H-passivated Ge(110) slab, one H per top Ge atom, with 2.2 HCl per square nanometre adsorbed on it (1.36 nm² supercell) was studied in r2SCAN+rVV10 (remark: a rebuilt layer, which a real surface needn't reach; from a provisional projection), where its mean Cl-Ge ICOHP (added Cl bonded to 1 Ge) equals -5.80 eV and its mean Cl-Ge bond order ICOBI (added Cl bonded to 1 Ge) equals 0.83.